r²SCAN + transition-state theory with a kT/h prefactor predicts that oxygen vacancy (V_O) close to the interface between amorphous SiO2 and amorphous InGaZnO4 (2.2 Å into the amorphous InGaZnO4 from interface 2, total charge 0, reaction: the O vacancy + H2 → 2 H on its cations) (remark: one path at one site in one model; an end point may not be fully relaxed; not checked against measurements) has a log10 of the forward rate constant (s⁻¹) from the ZPE-corrected barrier at 125 °C of 3.4 and a log10 of the forward rate constant (s⁻¹) from the ZPE-corrected barrier at 400 °C of 7.5.
HSE06 + transition-state theory with a kT/h prefactor predicts that a Si DB backed by three N atoms near the interface of Si3N4 with the polar faces of GaN (1.0 Å into the amorphous Si3N4 from interface 2, the N face, (000-1), of GaN against Si3N4, total charge 0, reaction: Si-H + HF → Si-F + H2) (remark: one path at one site in one model; not checked against measurements) has a log10 of the forward rate constant (s⁻¹) from the ZPE-corrected barrier at 125 °C of -11.8, a log10 of the forward rate constant (s⁻¹) from the ZPE-corrected barrier at 400 °C of -1.5, a log10 of the backward rate constant in s⁻¹, including ZPE correction, at 125 °C of -9.4 and a log10 of the backward rate constant in s⁻¹, including ZPE correction, at 400 °C of -0.1.
RPBE + transition-state theory with a kT/h prefactor predicts that a Si dangling bond back-bonded to three C atoms near the SiO2/4H-SiC(11-20) interface (0.8 Å into the 4H-SiC from interface 2, total charge 0, reaction: Si-H → bare Si + H in a nearby bond) (remark: one path at one site in one model; the bonds that change differ from those named; an end point may not be fully relaxed; a higher saddle may be missing; more than one step, with one saddle converged; the same calculation in HSE06 missed its lab check) has a log10 of the forward rate constant (s⁻¹) from the ZPE-corrected barrier at 125 °C of -36.8 and a log10 of the forward rate constant (s⁻¹) from the ZPE-corrected barrier at 400 °C of -16.3.
HSE06 + transition-state theory with a kT/h prefactor gives oxygen vacancy (V_O) close to the interface between amorphous Al2O3 and amorphous InGa3Zn2O8 (1.9 Å into the amorphous Al2O3 from interface 2, total charge +1, reaction: H in the O vacancy → the vacancy + H on a nearby anion) (remark: one path at one site in one model; more than one step, with one saddle converged; not checked against measurements) a log10 of the forward rate constant (s⁻¹) from the ZPE-corrected barrier at 125 °C of -19.6, a log10 of the forward rate constant (s⁻¹) from the ZPE-corrected barrier at 400 °C of -6.1, a log10 of the backward rate constant in s⁻¹, including ZPE correction, at 125 °C of 4.7 and a log10 of the backward rate constant in s⁻¹, including ZPE correction, at 400 °C of 8.3.
r²SCAN + transition-state theory with a kT/h prefactor gives regular Ge-Ge bonding site near the interface of Ge(001) with GeO2 (1.1 Å into the Ge from interface 1, total charge 0, reaction: Ge-Ge + H2 → Ge-H + H-Ge) (remark: one path at one site in one model; the reactants have a lower arrangement; not checked against measurements) a log10 of the forward rate constant (s⁻¹) from the ZPE-corrected barrier at 125 °C of -12.8 and a log10 of the forward rate constant (s⁻¹) from the ZPE-corrected barrier at 400 °C of -2.0.
r²SCAN + transition-state theory with a kT/h prefactor predicts that a regular Si-O bond near the interface of monoclinic HfO2(001) on amorphous SiO2 (0.6 Å into the amorphous SiO2 from interface 1, total charge 0, reaction: Si-O + H2 → Si-H + H-O) (remark: one path at one site in one model; the bonds that change differ from those named; may include a change elsewhere in the stack; more than one step, with one saddle converged; not checked against measurements) has a log10 of the forward rate constant (s⁻¹) from the ZPE-corrected barrier at 125 °C of -19.5, a log10 of the forward rate constant (s⁻¹) from the ZPE-corrected barrier at 400 °C of -6.0, a log10 of the backward rate constant in s⁻¹, including ZPE correction, at 125 °C of -3.0 and a log10 of the backward rate constant in s⁻¹, including ZPE correction, at 400 °C of 3.7.
HISS + transition-state theory with a kT/h prefactor predicts that host O atom near the interface of a-Al2O3 on a-In3GaZn2O8 (3.2 Å into the amorphous Al2O3 from interface 2, total charge +1, reaction: O-H → H on another O, sought towards the channel's middle) (remark: one path at one site in one model; the bonds that change differ from those named; not checked against measurements) has a log10 of the forward rate constant (s⁻¹) from the ZPE-corrected barrier at 125 °C of -1.8 and a log10 of the forward rate constant (s⁻¹) from the ZPE-corrected barrier at 400 °C of 4.4.
r²SCAN + transition-state theory with a kT/h prefactor predicts that oxygen vacancy (V_O) close to the interface between amorphous ZrO2 and amorphous SiO2 (1.5 Å into the amorphous SiO2 from interface 1, total charge +1, reaction: H in the O vacancy → the vacancy + H on a nearby anion) (remark: one path at one site in one model; may include a change elsewhere in the stack; not checked against measurements) has a log10 of the forward rate constant (s⁻¹) from the ZPE-corrected barrier at 125 °C of -17.9, a log10 of the forward rate constant (s⁻¹) from the ZPE-corrected barrier at 400 °C of -5.1, a log10 of the backward rate constant in s⁻¹, including ZPE correction, at 125 °C of 9.3 and a log10 of the backward rate constant in s⁻¹, including ZPE correction, at 400 °C of 11.0.
HISS + transition-state theory with a kT/h prefactor gives oxygen vacancy (V_O) close to the interface between amorphous HfO2 and amorphous InGa3Zn2O8 (0.9 Å into the amorphous HfO2 from interface 2, total charge +1, reaction: H in the O vacancy → the vacancy + H on a nearby anion) (remark: one path at one site in one model; not checked against measurements) a log10 of the forward rate constant (s⁻¹) from the ZPE-corrected barrier at 125 °C of -8.9 and a log10 of the forward rate constant (s⁻¹) from the ZPE-corrected barrier at 400 °C of 0.2.
HSE06 + transition-state theory with a kT/h prefactor gives an O vacancy near the interface of orthorhombic Hf0.5Zr0.5O2(100) on amorphous Al2O3 (0.7 Å into the amorphous Al2O3 from interface 1, total charge +2, reaction: H in the O vacancy + H on a nearby anion → the vacancy + H2) (remark: one path at one site in one model; the reactants have a lower arrangement; not checked against measurements) a log10 of the forward rate constant (s⁻¹) from the ZPE-corrected barrier at 125 °C of 6.8 and a log10 of the forward rate constant (s⁻¹) from the ZPE-corrected barrier at 400 °C of 9.6.
HISS + transition-state theory with a kT/h prefactor gives silicon dangling bond with two Si neighbors and one O neighbor, near the interface between Si(001) and SiO2 (1.2 Å into the Si from interface 1, total charge 0, reaction: Si-H → bare Si + H in a nearby bond) (remark: one path at one site in one model; the same calculation in HSE06 missed its lab check) a log10 of the forward rate constant (s⁻¹) from the ZPE-corrected barrier at 125 °C of -26.9, a log10 of the forward rate constant (s⁻¹) from the ZPE-corrected barrier at 400 °C of -10.4, a log10 of the backward rate constant in s⁻¹, including ZPE correction, at 125 °C of 6.0 and a log10 of the backward rate constant in s⁻¹, including ZPE correction, at 400 °C of 9.1.
r²SCAN + transition-state theory with a kT/h prefactor gives a threefold-coordinated Si with a dangling bond and three Si neighbours near the interface of SiO2 with Si0.75Ge0.25(001) pseudomorphically strained to Si (0.8 Å into the Si0.75Ge0.25 from interface 2, total charge 0, reaction: Si-F + H2O → Si-OH + HF) (remark: one path at one site in one model; may include a change elsewhere in the stack; not checked against measurements) a log10 of the forward rate constant (s⁻¹) from the ZPE-corrected barrier at 125 °C of 4.4, a log10 of the forward rate constant (s⁻¹) from the ZPE-corrected barrier at 400 °C of 8.1, a log10 of the backward rate constant in s⁻¹, including ZPE correction, at 125 °C of 7.9 and a log10 of the backward rate constant in s⁻¹, including ZPE correction, at 400 °C of 10.2.
HISS + transition-state theory with a kT/h prefactor gives a Si dangling bond (back-bonded to two Ge and one Si) near the HfO2/SiO2/Si0.75Ge0.25(001) interface with Si0.75Ge0.25 strained to Si (0.6 Å into the Si0.75Ge0.25 from interface 4, the lower (001) face of Si0.75Ge0.25 against SiO2, total charge 0, reaction: Si-F + H2O → Si-OH + HF) (remark: one path at one site in one model; not checked against measurements) a log10 of the forward rate constant (s⁻¹) from the ZPE-corrected barrier at 125 °C of -8.2, a log10 of the forward rate constant (s⁻¹) from the ZPE-corrected barrier at 400 °C of 0.7, a log10 of the backward rate constant in s⁻¹, including ZPE correction, at 125 °C of -4.3 and a log10 of the backward rate constant in s⁻¹, including ZPE correction, at 400 °C of 3.0.
r²SCAN + transition-state theory with a kT/h prefactor predicts that an O vacancy near the interface of amorphous La2O3 on amorphous SiO2 (1.8 Å into the amorphous La2O3 from interface 1, total charge +2, reaction: H in the O vacancy + H on a nearby anion → the vacancy + H2) (remark: one path at one site in one model; not checked against measurements) has a log10 of the forward rate constant (s⁻¹) from the ZPE-corrected barrier at 125 °C of 7.2 and a log10 of the forward rate constant (s⁻¹) from the ZPE-corrected barrier at 400 °C of 9.7.
r²SCAN + transition-state theory with a kT/h prefactor gives oxygen vacancy (V_O) close to the interface between amorphous HfO2 and amorphous InGaZn4O7 (0.2 Å into the amorphous HfO2 from interface 1, total charge 0, reaction: the O vacancy + H2 → 2 H on its cations) (remark: one path at one site in one model; more than one step, with one saddle converged; not checked against measurements) a log10 of the forward rate constant (s⁻¹) from the ZPE-corrected barrier at 125 °C of 8.0, a log10 of the forward rate constant (s⁻¹) from the ZPE-corrected barrier at 400 °C of 10.2, a log10 of the backward rate constant in s⁻¹, including ZPE correction, at 125 °C of -12.1 and a log10 of the backward rate constant in s⁻¹, including ZPE correction, at 400 °C of -1.7.
HSE06 + transition-state theory with a kT/h prefactor predicts that host O atom near the interface of a-HfO2 on a-In3GaZn2O8 (3.4 Å into the amorphous HfO2 from interface 1, total charge +1, reaction: among the atoms of O-H, a step that breaks O-H and forms Zn-O and O-H) (remark: one path at one site in one model; a more direct path may be much lower; not checked against measurements) has a log10 of the forward rate constant (s⁻¹) from the ZPE-corrected barrier at 125 °C of -3.3, a log10 of the forward rate constant (s⁻¹) from the ZPE-corrected barrier at 400 °C of 3.6, a log10 of the backward rate constant in s⁻¹, including ZPE correction, at 125 °C of -3.3 and a log10 of the backward rate constant in s⁻¹, including ZPE correction, at 400 °C of 3.5.
r²SCAN + transition-state theory with a kT/h prefactor gives host O atom near the interface of a-HfO2 on a-InGaZnO4 (6.5 Å into the amorphous InGaZnO4 from interface 2, total charge +1, reaction: O-H → H on another O, sought towards the channel's middle) (remark: one path at one site in one model; not checked against measurements) a log10 of the forward rate constant (s⁻¹) from the ZPE-corrected barrier at 125 °C of 9.8, a log10 of the forward rate constant (s⁻¹) from the ZPE-corrected barrier at 400 °C of 11.3, a log10 of the backward rate constant in s⁻¹, including ZPE correction, at 125 °C of 4.9 and a log10 of the backward rate constant in s⁻¹, including ZPE correction, at 400 °C of 8.4.
RPBE + transition-state theory with a kT/h prefactor gives Si dangling-bond defect of the N_2O≡Si type near the interface of Si4O5N2 on Si(001) (1.9 Å into the amorphous Si4O5N2 from interface 1, total charge 0, reaction: Si-H + HF → Si-F + H2) (remark: one path at one site in one model; not checked against measurements) a log10 of the forward rate constant (s⁻¹) from the ZPE-corrected barrier at 125 °C of -7.1, a log10 of the forward rate constant (s⁻¹) from the ZPE-corrected barrier at 400 °C of 1.3, a log10 of the backward rate constant in s⁻¹, including ZPE correction, at 125 °C of -20.9 and a log10 of the backward rate constant in s⁻¹, including ZPE correction, at 400 °C of -6.8.
r²SCAN+rVV10 + transition-state theory with a kT/h prefactor predicts that a regular Si-O bond near the interface of HfO2/SiO2 on Si(001) (1.7 Å into the amorphous SiO2 from interface 1, the upper (001) face of Si against SiO2, total charge 0, reaction: among the atoms of Si-O + H2, a step that breaks Hf-H and H-H and forms O-H and Si-H) (remark: one path at one site in one model; a more direct path may be much lower; not checked against measurements) has a log10 of the forward rate constant (s⁻¹) from the ZPE-corrected barrier at 125 °C of -25.1, a log10 of the forward rate constant (s⁻¹) from the ZPE-corrected barrier at 400 °C of -9.4, a log10 of the backward rate constant in s⁻¹, including ZPE correction, at 125 °C of 2.3 and a log10 of the backward rate constant in s⁻¹, including ZPE correction, at 400 °C of 6.9.
RPBE + transition-state theory with a kT/h prefactor predicts that a Ge dangling bond (backed by two Si and one Ge) near the interface of SiO2 on relaxed Si0.5Ge0.5(001) (1.4 Å into the Si0.5Ge0.5 from interface 1, total charge 0, reaction: Ge• + H2 → Ge-H + H) (remark: one path at one site in one model; the released atom ends up bonded, not free; the same calculation in HSE06 missed its lab check) has a log10 of the forward rate constant (s⁻¹) from the ZPE-corrected barrier at 125 °C of -3.5, a log10 of the forward rate constant (s⁻¹) from the ZPE-corrected barrier at 400 °C of 3.4, a log10 of the backward rate constant in s⁻¹, including ZPE correction, at 125 °C of 2.9 and a log10 of the backward rate constant in s⁻¹, including ZPE correction, at 400 °C of 7.2.
r²SCAN + transition-state theory with a kT/h prefactor predicts that an As_2O≡Ga• centre near the interface of Al2O3 on cation-terminated In0.5Ga0.5As(001) (0.5 Å into the In0.5Ga0.5As from interface 2, the lower cation-terminated (001) face of In0.5Ga0.5As against Al2O3, total charge 0, reaction: Ga-H → bare Ga + H in a nearby bond) (remark: one path at one site in one model; the bonds that change differ from those named; not checked against measurements) has a log10 of the forward rate constant (s⁻¹) from the ZPE-corrected barrier at 125 °C of 0.2 and a log10 of the forward rate constant (s⁻¹) from the ZPE-corrected barrier at 400 °C of 5.6.
r²SCAN + transition-state theory with a kT/h prefactor gives a Si dangling bond (backed by two N and one O) near the interface of Si2N2O on Si(001) (3.4 Å into the amorphous Si2N2O from interface 2, total charge 0, reaction: Si-H → bare Si + H on a nearby anion) (remark: one path at one site in one model; a route with other bond changes is lower; not checked against measurements) a log10 of the forward rate constant (s⁻¹) from the ZPE-corrected barrier at 125 °C of -24.5, a log10 of the forward rate constant (s⁻¹) from the ZPE-corrected barrier at 400 °C of -9.0, a log10 of the backward rate constant in s⁻¹, including ZPE correction, at 125 °C of 9.2 and a log10 of the backward rate constant in s⁻¹, including ZPE correction, at 400 °C of 10.9.
HSE06 + transition-state theory with a kT/h prefactor gives host O atom near the interface of a-HfO2 on a-In2O3 (5.4 Å into the amorphous HfO2 from interface 1, total charge +1, reaction: O-H → H on another O, sought towards the channel's middle) (remark: one path at one site in one model; not checked against measurements) a log10 of the forward rate constant (s⁻¹) from the ZPE-corrected barrier at 125 °C of 9.0, a log10 of the forward rate constant (s⁻¹) from the ZPE-corrected barrier at 400 °C of 10.9, a log10 of the backward rate constant in s⁻¹, including ZPE correction, at 125 °C of 4.6 and a log10 of the backward rate constant in s⁻¹, including ZPE correction, at 400 °C of 8.2.
HSE06+D3(BJ) + transition-state theory with a kT/h prefactor gives an O vacancy near the interface of amorphous HfO2 on monolayer WS2 (6.1 Å into the amorphous HfO2 from interface 1, total charge +1, reaction: H in the O vacancy → the vacancy + H on a nearby anion) (remark: one path at one site in one model; not checked against measurements) a log10 of the forward rate constant (s⁻¹) from the ZPE-corrected barrier at 125 °C of -22.2, a log10 of the forward rate constant (s⁻¹) from the ZPE-corrected barrier at 400 °C of -7.6, a log10 of the backward rate constant in s⁻¹, including ZPE correction, at 125 °C of 10.9 and a log10 of the backward rate constant in s⁻¹, including ZPE correction, at 400 °C of 11.9.